Simulation summary

Within r²SCAN+rVV10, an isolated Ru adatom at the A-type step (square microfacet) of Mg(0001) (remark: this method missed its lab check on metal adatoms; one such structure, met by chance) is found to have an Ead from the free atom, after surface incorporation or rearrangement of -5.918 eV. Within r²SCAN+rVV10, a single Cu adatom on the Al(111) surface whose outermost layer is one-quarter Bi (remark: this method missed its lab check on metal adatoms; the added element's arrangement is assumed; one such structure, met by chance) is found to have an Ead from the free atom, after surface incorporation or rearrangement of -4.609 eV.